Calculated properties

1. Ruddlesden-Popper Sr4Ti3O10, (001) film at +3% biaxial strain, space group Aea2, the ideal Ruddlesden-Popper cell's axes a ≤ b: GGA-PBEsol (remark: not checked against measurements; the Ruddlesden-Popper cell can't hold tilts that may lower it; the cell is polar, so this may be a frozen ferroelectric's response) ionic polarization from formal charges 24.8 μC/cm²
2. TiO2 in the rutile structure with La on 1 of the Ti sites and Cl on 1 of the O sites in 8 formula units, lowest-energy configuration found, zero stress, space group Imm2, ideal rutile axes a ≤ b: GGA-PBEsol (remark: not checked against measurements; the cell is polar, so this may be a frozen ferroelectric's response; undoped rutile TiO2 comes out much too soft; includes local shifts around the defects) ionic polarization from formal charges 17.1 μC/cm²
3. perovskite (SrTiO3)_8 containing 1 Ti-site Nb and 1 O-site N, stress-free P1 cell, most stable ordering found, pseudocubic frame with a ≤ b ≤ c: GGA-PBEsol (remark: not checked against measurements; the cell is polar, so this may be a frozen ferroelectric's response; omits the quantum motion that keeps real SrTiO3 non-polar; includes local shifts around the defects) ionic polarization from formal charges 17.6 μC/cm²
4. Ruddlesden-Popper Sr3Ti2O7, (001) film at +1% biaxial strain, space group I4/mmm, the ideal Ruddlesden-Popper cell's axes a ≤ b: LDA (remark: not checked against measurements; functionals disagree on whether it's polar; its symmetry isn't settled) ionic polarization from formal charges 0.0 μC/cm²
5. Sc/Mo co-substituted rutile TiO2 (2 Sc and 1 Mo per 8 f.u., each replacing one Ti), lowest-energy configuration found, zero stress, space group Imm2, ideal rutile axes a ≤ b: r2SCAN+rVV10 (remark: not checked against measurements; the cell is polar, so this may be a frozen ferroelectric's response; undoped rutile TiO2 comes out much too soft; includes local shifts around the defects) ionic polarization from formal charges 15.5 μC/cm²
6. Ga/Mo co-substituted rutile TiO2 (2 Ga and 1 Mo per 8 f.u., each replacing one Ti), lowest-energy configuration found, zero stress, space group Imm2, ideal rutile axes a ≤ b: LDA (remark: not checked against measurements; the cell is polar, so this may be a frozen ferroelectric's response; undoped rutile TiO2 comes out much too soft; includes local shifts around the defects) ionic polarization from formal charges 10.9 μC/cm²
7. defective SrTiO3 in the perovskite structure with 2 H_int and 1 strontium vacancy per 4-formula-unit cell, lowest-energy config. found, stress = 0, SG Cm, pseudocubic a ≤ b ≤ c: r2SCAN+rVV10 (remark: not checked against measurements; the cell is polar, so this may be a frozen ferroelectric's response; omits the quantum motion that keeps real SrTiO3 non-polar; includes local shifts around the defects) ionic polarization from formal charges 21.8 μC/cm²
8. perovskite-phase SrTiO3 with Zr occupying 1 of the Ti sites in 8 formula units, stress-free, space group R3, pseudocubic axes a ≤ b ≤ c: r2SCAN+rVV10 (remark: not checked against measurements; the cell is polar, so this may be a frozen ferroelectric's response; omits the quantum motion that keeps real SrTiO3 non-polar; includes local shifts around the defects) ionic polarization from formal charges 15.5 μC/cm²
9. rutile-type TiO2 with 1 Zr substituted for Ti per 8 formula units, (110) film at +2% biaxial strain, space group Cm, the ideal rutile cell's axes a ≤ b: GGA-PBEsol (remark: not checked against measurements; functionals disagree on how polar it is; for one orientation of the dopants; the cell is polar, so this may be a frozen ferroelectric's response; undoped rutile TiO2 comes out much too soft; includes local shifts around the defects) ionic polarization from formal charges 10.6 μC/cm²
10. perovskite-phase BaTiO3 with Sn occupying 4 of the Ti sites in 8 formula units, unstressed Cc phase, one quasi-random configuration, a ≤ b ≤ c in the pseudocubic frame: LDA (remark: not checked against measurements; the cell is polar, so this may be a frozen ferroelectric's response; includes local shifts around the defects) ionic polarization from formal charges 7.9 μC/cm²
11. TiO2 in the rutile structure with Al on 2 of the Ti sites and 1 O site left vacant in 8 formula units, pseudomorphic (110) film on RuO2, lowest-energy arrangement identified, monoclinic Cm, parent rutile axes, a ≤ b: LDA (remark: not checked against measurements; the cell is polar, so this may be a frozen ferroelectric's response; undoped rutile TiO2 comes out much too soft; includes local shifts around the defects) ionic polarization from formal charges 17.0 μC/cm²
12. SrTiO3 (perovskite), (001) film at 0% biaxial strain, space group Cc, pseudocubic axes a ≤ b: GGA-PBEsol (remark: not checked against measurements; functionals disagree on how polar it is; the cell is polar, so this may be a frozen ferroelectric's response; its symmetry isn't settled; omits the quantum motion that keeps real SrTiO3 non-polar) ionic polarization from formal charges 13.9 μC/cm²
13. rutile TiO2 with 2 Sc for Ti and 1 O vacancy in 12 formula units, lowest arrangement found, stress-free, space group Pm, the ideal rutile cell's axes a ≤ b: r2SCAN+rVV10 (remark: not checked against measurements; the rutile cell can't hold a distortion that may lower it; the cell is polar, so this may be a frozen ferroelectric's response; undoped rutile TiO2 comes out much too soft; includes local shifts around the defects) ionic polarization from formal charges 7.0 μC/cm²
14. TiO2/ZrO2 superlattice (rutile phase, (100) stacking), 1/3 cation-layer stacking, stress-free, P2 symmetry, ideal rutile axes: r2SCAN+rVV10 (remark: not checked against measurements; the cell is polar, so this may be a frozen ferroelectric's response; undoped rutile TiO2 comes out much too soft) ionic polarization from formal charges 13.6 μC/cm²
15. TiO2/HfO2 superlattice (rutile phase, (001) stacking), repeat unit of 3 then 3 cation planes, zero applied stress, Pm symmetry, ideal rutile parent-cell axes, a ≤ b: r2SCAN+rVV10 (remark: not checked against measurements; functionals give different space groups; the cell is polar, so this may be a frozen ferroelectric's response; undoped rutile TiO2 comes out much too soft) ionic polarization from formal charges 8.1 μC/cm²
16. rutile-type TiO2 with 4 Sn substituted for Ti per 8 formula units, one SQS supercell relaxed to zero stress, Cm symmetry, parent rutile axes, a ≤ b: r2SCAN+rVV10 (remark: not checked against measurements; the cell is polar, so this may be a frozen ferroelectric's response; undoped rutile TiO2 comes out much too soft; includes local shifts around the defects) ionic polarization from formal charges 6.1 μC/cm²
17. rutile-type TiO2 with 1 Hf substituted for Ti per 8 formula units, film orientation (110), coherent with RuO2 substrate, space group P1, ideal rutile basis with a ≤ b: GGA-PBEsol (remark: not checked against measurements; functionals disagree on how polar it is; for one orientation of the dopants; the cell is polar, so this may be a frozen ferroelectric's response; undoped rutile TiO2 comes out much too soft; includes local shifts around the defects) ionic polarization from formal charges 9.7 μC/cm²
18. perovskite (SrTiO3)_4 containing 1 Sr-site La and 1 Ti-site Al, lowest arrangement found, (001) film clamped to the lattice of SrMoO3, space group P1, pseudocubic axes a ≤ b: GGA-PBEsol (remark: not checked against measurements; for one orientation of the dopants; the cell is polar, so this may be a frozen ferroelectric's response; omits the quantum motion that keeps real SrTiO3 non-polar; includes local shifts around the defects) ionic polarization from formal charges 14.0 μC/cm²
19. BaTiO3 (perovskite), (001) film coherently strained to SrVO3, space group P4mm, pseudocubic axes with a ≤ b: LDA (remark: not checked against measurements; the cell is polar, so this may be a frozen ferroelectric's response) ionic polarization from formal charges 40.9 μC/cm²
20. perovskite SrTiO3 with 1 Zn for Ti and 2 La for Sr in 4 formula units, lowest arrangement found, stress-free, space group P1, pseudocubic axes a ≤ b ≤ c: LDA (remark: not checked against measurements; the cell is polar, so this may be a frozen ferroelectric's response; omits the quantum motion that keeps real SrTiO3 non-polar; includes local shifts around the defects) ionic polarization from formal charges 11.0 μC/cm²
21. perovskite-phase BaTiO3 with Hf occupying 3 of the Ti sites in 8 formula units, one fully relaxed SQS supercell, Cm symmetry, apc ≤ bpc ≤ cpc: r2SCAN+rVV10 (remark: not checked against measurements; the cell is polar, so this may be a frozen ferroelectric's response; includes local shifts around the defects) ionic polarization from formal charges 15.9 μC/cm²
22. anatase cell of 12 TiO2 units in which yttrium replaces 2 of the titanium atoms and 1 oxygen atom is missing, lowest-energy configuration found, zero stress, space group P1, axes of the ideal anatase cell with a ≤ b: GGA-PBEsol (remark: not checked against measurements; the cell is polar, so this may be a frozen ferroelectric's response; includes local shifts around the defects) ionic polarization from formal charges 1.9 μC/cm²
23. rutile-type TiO2 with 1 Sn substituted for Ti per 16 formula units, stress-free, space group Fmmm, the ideal rutile cell's axes a ≤ b: LDA (remark: not checked against measurements; functionals disagree on whether it's polar; undoped rutile TiO2 comes out much too soft; includes local shifts around the defects) ionic polarization from formal charges 0.0 μC/cm²
24. perovskite-phase SrTiO3 with Ba occupying 1 of the Sr sites in 4 formula units, (111) film at +2% biaxial strain, space group Pm, pseudocubic axes a ≤ b ≤ c: GGA-PBEsol (remark: not checked against measurements; for one orientation of the dopants; the cell is polar, so this may be a frozen ferroelectric's response; omits the quantum motion that keeps real SrTiO3 non-polar; includes local shifts around the defects) ionic polarization from formal charges 25.7 μC/cm²